Ge2Si3C5 in P1, In substituting for Ge (next to 1 C), 1 in 8 / vdW-DF3-opt2 / N(E) within ~0.4 eV of EF: 0.101 states/eV per atom
NbFeB4 in P6/mmm / DFT (LDA) / N(E) within ~0.4 eV of EF: 0.429 states/eV per atom
Pd6AlIn in Fm-3m / DFT-r2SCAN / N(E) within ~0.4 eV of EF: 0.702 states/eV per atom / Voigt–Reuss–Hill shear modulus: 46.29 GPa / modulus of elasticity (Hill average): 127.4 GPa / elastic tensor component C11: 198.7 GPa / elastic tensor component C12: 157.1 GPa / elastic tensor component C44: 78.36 GPa
VNi5 in Cmmm, neutral Ni vacancy (site 2 of 3), 36-atom cell / DFT-HSE06 / N(E) within ~0.4 eV of EF: 0.618 states/eV per atom
SrTaIr2Al in I-4m2 / DFT-PBEsol / N(E) within ~0.4 eV of EF: 0.741 states/eV per atom
Au5SiSb in P4/mmm / WC (remark: doubtful) / N(E) within ~0.4 eV of EF: 0.282 states/eV per atom
In2GeSTe2 in P3m1, neutral Te-on-S antisite, 24-atom cell / TASK / N(E) within ~0.4 eV of EF: 0.272 states/eV per atom
Ag5BiTe6 in C2/m, neutral v_Te defect (site 2 of 2), 36-atom supercell / DFT-PBEsol / N(E) within ~0.4 eV of EF: 0.460 states/eV per atom
PtAuMgAg in P2/m / DFT-PBEsol (remark: doubtful) / N(E) within ~0.4 eV of EF: 0.359 states/eV per atom
ZrPdTe4 in P-3m1, Mo_Zr defect, 1 out of 4 / PBEsol+SOC / N(E) within ~0.4 eV of EF: 0.471 states/eV per atom / total spin moment per cell: 2.185 μ_B / maximum site-projected spin moment: 1.611 μ_B / maximum absolute m_orb over all atomic sites: 0.005 μ_B
YPd5Al in P4/mmm, Ag_Pd defect (12-fold site), 1 out of 20 / DFT-HSE06 / N(E) within ~0.4 eV of EF: 0.213 states/eV per atom
MgPt6Sn in P4/mmm, neutral v_Mg defect, 32-atom supercell / DFT-HSE06 / N(E) within ~0.4 eV of EF: 0.532 states/eV per atom
B8 AlP, (11-20) slab, t_film = 10.7 Å / DFT (LDA) / N(E) within ~0.4 eV of EF: 0.212 states/eV per atom
GeSi6C in Pmm2, neutral v_Si defect (site 4 of 6), 32-atom supercell / DFT-HSE06 / N(E) within ~0.4 eV of EF: 0.063 states/eV per atom
ScPdP in P31m, Ag substituting for Pd, 1 in 9 / DFT (LDA) (remark: doubtful: the average over energy may be far from the value at the Fermi level itself, and can even change the other way) / N(E) within ~0.4 eV of EF: 0.239 states/eV per atom
MgPtAu6 in C2/m / AM05 / N(E) within ~0.4 eV of EF: 0.330 states/eV per atom
Zr6AlTe2 in P31m, neutral Al_i defect, 27-atom supercell / DFT-r2SCAN / N(E) within ~0.4 eV of EF: 0.635 states/eV per atom
Cu2SnTe3 in Cm, Mg substituting for Cu, 1 in 10 / DFT-PBEsol / N(E) within ~0.4 eV of EF: 0.327 states/eV per atom
L12 Pt3Al / DFT-HSE06 / N(E) within ~0.4 eV of EF: 0.482 states/eV per atom
YHf5N6 in C2/m, neutral N vacancy (site 1 of 2), 36-atom cell / DFT-r2SCAN / N(E) within ~0.4 eV of EF: 0.291 states/eV per atom
Ca2RhNiGe2 in P-4m2, Ag_Rh defect, 1 out of 4 / HSE03 / N(E) within ~0.4 eV of EF: 0.578 states/eV per atom
K2Ni4Te3Se in Amm2 / DFT (LDA) / N(E) within ~0.4 eV of EF: 0.922 states/eV per atom
ordered TiP0.5Sb0.5 in P63/mmc / PBEsol+SOC / N(E) within ~0.4 eV of EF: 0.466 states/eV per atom
NbW2Mo5 in I4/mmm, neutral W_Nb defect, 32-atom supercell / r2SCAN+SOC / N(E) within ~0.4 eV of EF: 0.471 states/eV per atom